Calculated properties

At the transition-state theory on r2SCAN+rVV10 (no better than guessing on published processes) level, the initial uptake of tricarbonyl(1,3-cyclohexadiene)ruthenium after the inhibitor pyridine (100 Pa; a layer with a one-molecule gap in each cell wherever it stays) on bare TiN(100) compared with a-Si₃N₄ terminated by 4.3 NH₂ and 4.3 NH groups per nm² (precursor at 10 Pa) (remark: this method missed its lab check on sticking probabilities; first steps on ideal surfaces, not a film's selectivity; one patch of a glass that a learned potential made; the limits are for a further step that takes 1 s or no time; the slab has a lower form; this approach missed its lab check on selectivity; uptake on TiN(100) may be too low) shows a lower bound on log10 of the TiN(100):Si₃N₄ uptake-rate ratio at 150 °C of -5.8, a lower bound on log10 of the TiN(100):Si₃N₄ uptake-rate ratio at 250 °C of -7.4, a lower bound on log10 of the TiN(100):Si₃N₄ uptake-rate ratio at 350 °C of -8.6, an upper estimate of the log10 relative uptake rate, TiN (100) versus Si₃N₄, at 150 °C of -4.1, an upper estimate of the log10 relative uptake rate, TiN (100) versus Si₃N₄, at 250 °C of -3.7 and an upper estimate of the log10 relative uptake rate, TiN (100) versus Si₃N₄, at 350 °C of -3.5.